DFT results

* anti-CdI2-type CTa2(11-20), d_slab = 7.7 Å: DFT-PBEsol electron work function 3.7 eV
* Ta2NbCN2 [Cm, no. 8], neutral carbon vacancy (V_C) (next to 6 Ta), 36-atom supercell: hybrid DFT (HSE06) density of states within about 0.4 eV of the Fermi energy 0.307 states/eV per atom